{"formula": "Tl4SnSe2S2", "sg": "P-1", "xc": "HSE06", "calculated minimum vertical gap between the valence and conduction bands [eV]": 1.91}
{"formula": "MgGeP2", "sg": "I-42d", "xc": "HSE06", "calculated minimum vertical gap between the valence and conduction bands [eV]": 2.10, "experiment": "MgGeP2 (sphalerite, F-43m): band gap 2.0 eV"}